- monoclinic Bi2SbScTe6 (Pm): r2SCAN+rVV10 mean distance from the Sc site to its 6 nearest neighbours 2.966 Å